r2SCAN meta-GGA run on amorphous In-Ga-Zn oxide (In:Ga:Zn = 1:3:2), O atom (neighbours Ga at 1.86 Å (which has 4 O), Ga at 2.04 Å (5 O), Zn at 2.14 Å (5 O), In at 2.41 Å (6 O); 2.33 Å from the defect) at an O vacancy (charge +2; the missing O was bonded to 2 Ga and 1 Zn; nearest metals Ga at 2.0 Å, Zn at 2.2 Å, Ga at 2.2 Å, Ga at 2.9 Å and Ga at 2.9 Å) (remark: such values missed their lab check; a learned potential made the glass) finished: quadrupole coupling C_Q of ¹⁷O = -2.40 MHz, field-gradient asymmetry η = 0.49
r2SCAN meta-GGA run on amorphous 3:1:1 indium-gallium-zinc oxide, O atom (bonded to 3 In and 1 Ga at 1.98 to 2.27 Å), quenched structure 7, no defects (remark: such values missed their lab check; a learned potential made the glass) finished: quadrupole coupling C_Q of ¹⁷O = 2.81 MHz, field-gradient asymmetry η = 0.32
HSE06 on r2SCAN geometries run on amorphous 2:3:1 indium-gallium-zinc oxide, O atom (bonded to 1 In and 2 Ga; 3.10 Å from the defect) at interstitial H (charge -1; as a hydroxyl; nearest metals In at 2.3 Å, Ga at 2.5 Å, Ga at 2.6 Å, Ga at 2.7 Å and Zn at 3.0 Å) (remark: such values missed their lab check; a learned potential made the glass; metals trap two of the electrons, and in HSE06 such forms are almost never as stable as charge +1; includes a lasting rearrangement of the glass) finished: quadrupole coupling C_Q of ¹⁷O = 5.94 MHz
LAK on r2SCAN geometries run on amorphous Ga-Zn oxide (Ga:Zn = 2:1), O atom (bonded to 2 Ga and 1 Zn; 3.22 Å from the defect) at interstitial H (charge -1; as a hydroxyl; nearest metals Ga at 2.5 Å, Zn at 2.5 Å, Ga at 2.5 Å, Ga at 2.7 Å and Ga at 2.8 Å) (remark: such values missed their lab check; a learned potential made the glass; metals trap two of the electrons) finished: quadrupole coupling C_Q of ¹⁷O = 5.09 MHz
LAK on r2SCAN geometries run on Ga2O3 in the amorphous state, O atom (bonded to 3 Ga; 3.26 Å from the defect) at interstitial H (charge +1; as a hydroxyl; nearest metals Ga at 2.4 Å, Ga at 2.5 Å, Ga at 3.0 Å, Ga at 3.1 Å and Ga at 3.2 Å) (remark: such values missed their lab check; a learned potential made the glass) finished: quadrupole coupling C_Q of ¹⁷O = 4.79 MHz
HSE06 on r2SCAN geometries run on amorphous In-Ga-Zn oxide (In:Ga:Zn = 1:1:2), O atom (bonded to 3 In; 3.46 Å from the defect) at interstitial H (charge -1; as H on metal; nearest metals Zn at 1.6 Å, In at 1.9 Å, Ga at 2.5 Å, Ga at 3.0 Å and Ga at 3.4 Å) (remark: such values missed their lab check; a learned potential made the glass; usually not the lowest form at this charge; includes a lasting rearrangement of the glass) finished: quadrupole coupling C_Q of ¹⁷O = 5.49 MHz
HSE06 on r2SCAN geometries run on a-GaZnO (Ga:Zn = 1:2), O atom (bonded to 1 Ga and 3 Zn; 2.77 Å from the defect) at an O vacancy holding two H (charge 0; as two H on metals; the missing O was bonded to 2 Ga and 1 Zn; nearest metals Zn at 1.7 Å, Ga at 2.3 Å, Ga at 2.3 Å, Zn at 3.4 Å and Ga at 3.4 Å) (remark: such values missed their lab check; a learned potential made the glass) finished: quadrupole coupling C_Q of ¹⁷O = -2.59 MHz
HSE06 on r2SCAN geometries run on a-InZnO (In:Zn = 2:1), O atom (bonded to 3 In and 1 Zn at 1.92 to 2.47 Å), quenched structure 5, no defects (remark: such values missed their lab check; a learned potential made the glass) finished: quadrupole coupling C_Q of ¹⁷O = 1.21 MHz
HSE06 on r2SCAN geometries run on amorphous 3:2:1 indium-gallium-zinc oxide, O atom (bonded to 1 In and 2 Ga; 2.96 Å from the defect) at interstitial H (charge -1; as a hydroxyl; nearest metals Ga at 2.6 Å, Ga at 2.6 Å, In at 2.6 Å, Ga at 2.6 Å and In at 2.7 Å) (remark: such values missed their lab check; a learned potential made the glass; it may ionize in a larger cell; metals trap two of the electrons, and in HSE06 such forms are almost never as stable as charge +1) finished: quadrupole coupling C_Q of ¹⁷O = 5.99 MHz
r2SCAN meta-GGA run on a-InGaO (In:Ga = 1:1), O atom (bonded to 2 In and 1 Ga at 1.86 to 2.18 Å), quenched structure 6, no defects (remark: such values missed their lab check; a learned potential made the glass) finished: quadrupole coupling C_Q of ¹⁷O = 5.61 MHz, field-gradient asymmetry η = 0.20
r2SCAN meta-GGA run on amorphous In-Ga-Zn oxide (In:Ga:Zn = 2:1:3), O atom (of a hydroxyl; neighbours Zn at 2.01 Å (which has 4 O), In at 2.24 Å (4 O); H at 0.977 Å; 0.98 Å from the defect) at interstitial H (charge -1; as a hydroxyl; nearest metals Zn at 2.5 Å, In at 2.7 Å, Zn at 2.7 Å, Zn at 2.8 Å and In at 3.1 Å) (remark: such values missed their lab check; a learned potential made the glass; metals trap two of the electrons, and in HSE06 such forms are almost never as stable as charge +1; includes a lasting rearrangement of the glass) finished: quadrupole coupling C_Q of ¹⁷O = -5.60 MHz, field-gradient asymmetry η = 0.04
HSE06 on r2SCAN geometries run on a-InZnO (In:Zn = 5:1), O atom (bonded to 2 In and 1 Zn at 1.96 to 2.12 Å), quenched structure 7, no defects (remark: such values missed their lab check; a learned potential made the glass) finished: quadrupole coupling C_Q of ¹⁷O = 2.92 MHz
HSE06 on r2SCAN geometries run on a-InGaO (In:Ga = 2:1), O atom (bonded to 1 In and 2 Ga; 2.87 Å from the defect) at an O vacancy holding two H (charge 0; as two H on metals; the missing O was bonded to 1 In and 2 Ga; nearest metals Ga at 1.9 Å, Ga at 2.0 Å, In at 2.5 Å, In at 3.1 Å and In at 3.3 Å) (remark: such values missed their lab check; a learned potential made the glass) finished: quadrupole coupling C_Q of ¹⁷O = 5.68 MHz
HSE06 on r2SCAN geometries run on a-GaZnO (Ga:Zn = 1:5), O atom (bonded to 2 Ga and 1 Zn; 3.18 Å from the defect) at interstitial H (charge -1; as H on metal; nearest metals Zn at 1.6 Å, Zn at 1.8 Å, Zn at 3.1 Å, Zn at 3.2 Å and Ga at 3.3 Å) (remark: such values missed their lab check; a learned potential made the glass; usually not the lowest form at this charge; the sign means little, as η is near 1) finished: quadrupole coupling C_Q of ¹⁷O = -4.77 MHz
LAK on r2SCAN geometries run on a-InZnO (In:Zn = 1:3), O atom (bonded to 4 Zn; 3.70 Å from the defect) at interstitial H (charge +1; as a hydroxyl; nearest metals Zn at 2.2 Å, Zn at 2.3 Å, Zn at 2.5 Å, Zn at 2.7 Å and Zn at 2.7 Å) (remark: such values missed their lab check; a learned potential made the glass) finished: quadrupole coupling C_Q of ¹⁷O = -2.05 MHz
r2SCAN meta-GGA run on a-InGaO (In:Ga = 1:5), O atom (bonded to 3 Ga; 3.56 Å from the defect) at interstitial H (charge +1; as a hydroxyl; nearest metals Ga at 2.3 Å, Ga at 2.5 Å, Ga at 2.6 Å, Ga at 3.0 Å and Ga at 3.2 Å) (remark: such values missed their lab check; a learned potential made the glass) finished: quadrupole coupling C_Q of ¹⁷O = 5.62 MHz, field-gradient asymmetry η = 0.08
LAK on r2SCAN geometries run on amorphous 1:3:6 indium-gallium-zinc oxide, O atom (bonded to 1 Ga and 3 Zn; 3.59 Å from the defect) at interstitial H (charge -1; as a hydroxyl; nearest metals Zn at 2.6 Å, Zn at 2.6 Å, Zn at 2.6 Å, Ga at 2.7 Å and Zn at 2.7 Å) (remark: such values missed their lab check; a learned potential made the glass; metals trap two of the electrons, and in HSE06 such forms are almost never as stable as charge +1; includes a lasting rearrangement of the glass) finished: quadrupole coupling C_Q of ¹⁷O = -1.86 MHz
HSE06 on r2SCAN geometries run on amorphous 1:4:1 indium-gallium-zinc oxide, O atom (bonded to 1 In, 1 Ga and 1 Zn; 3.39 Å from the defect) at an O vacancy holding one H (charge +1; as H on metal; the missing O was bonded to 3 Ga; nearest metals Ga at 1.8 Å, Ga at 2.0 Å, Ga at 2.5 Å, Ga at 3.4 Å and In at 3.6 Å) (remark: such values missed their lab check; a learned potential made the glass) finished: quadrupole coupling C_Q of ¹⁷O = 5.53 MHz
r2SCAN meta-GGA run on amorphous 1:2:1 indium-gallium-zinc oxide, O atom (bonded to 3 Ga; 3.35 Å from the defect) at interstitial H (charge +1; as a hydroxyl; nearest metals Ga at 2.4 Å, Ga at 2.5 Å, Zn at 2.9 Å, In at 3.1 Å and Ga at 3.2 Å) (remark: such values missed their lab check; a learned potential made the glass) finished: quadrupole coupling C_Q of ¹⁷O = 3.99 MHz, field-gradient asymmetry η = 0.60
r2SCAN meta-GGA run on a-InZnO (In:Zn = 1:2), O atom (bonded to 2 In and 3 Zn at 1.96 to 2.46 Å), quenched structure 7, no defects (remark: such values missed their lab check; a learned potential made the glass) finished: quadrupole coupling C_Q of ¹⁷O = -2.12 MHz, field-gradient asymmetry η = 0.64
r2SCAN meta-GGA run on amorphous 5:1:6 indium-gallium-zinc oxide, O atom (of a hydroxyl; neighbours Zn at 1.94 Å (which has 4 O), Zn at 1.95 Å (3 O); H at 0.976 Å; 0.98 Å from the defect) at interstitial H (charge -1; as a hydroxyl; nearest metals Zn at 2.5 Å, Zn at 2.6 Å, Ga at 2.6 Å, Zn at 2.7 Å and Zn at 3.0 Å) (remark: such values missed their lab check; a learned potential made the glass; it may ionize in a larger cell; metals trap two of the electrons, and in HSE06 such forms are almost never as stable as charge +1; includes a lasting rearrangement of the glass) finished: quadrupole coupling C_Q of ¹⁷O = -5.50 MHz, field-gradient asymmetry η = 0.72
r2SCAN meta-GGA run on a-GaZnO (Ga:Zn = 5:1), O atom (bonded to 1 Ga and 2 Zn at 1.82 to 2.01 Å), quenched structure 6, no defects (remark: such values missed their lab check; a learned potential made the glass) finished: quadrupole coupling C_Q of ¹⁷O = 5.41 MHz, field-gradient asymmetry η = 0.65
r2SCAN meta-GGA run on a-GaZnO (Ga:Zn = 1:1), O atom (bonded to 1 Ga and 3 Zn; 3.99 Å from the defect) at an O vacancy holding one H (charge -1; as H on metal; the missing O was bonded to 1 Ga and 2 Zn; nearest metals Zn at 1.5 Å, Zn at 2.1 Å, Ga at 2.7 Å, Ga at 2.9 Å and Ga at 3.4 Å) (remark: such values missed their lab check; a learned potential made the glass; metals trap two of the electrons) finished: quadrupole coupling C_Q of ¹⁷O = 4.15 MHz, field-gradient asymmetry η = 0.51
r2SCAN meta-GGA run on a-InZnO (In:Zn = 1:5), O atom (bonded to 1 In and 3 Zn; 2.97 Å from the defect) at an O vacancy holding two H (charge +2; as one H on metal and a hydroxyl; the missing O was bonded to 4 Zn; nearest metals Zn at 1.9 Å, Zn at 2.0 Å, Zn at 2.2 Å, Zn at 2.4 Å and Zn at 2.7 Å) (remark: such values missed their lab check; a learned potential made the glass; the sign means little, as η is near 1) finished: quadrupole coupling C_Q of ¹⁷O = 2.29 MHz, field-gradient asymmetry η = 0.97